At the r²SCAN level, θ-CuAl2(001) (Al-terminated) with one F_ads per cell (144 Å² surface cell) shows a mean Al-F bond length between added atoms and the substrate of 1.85 Å.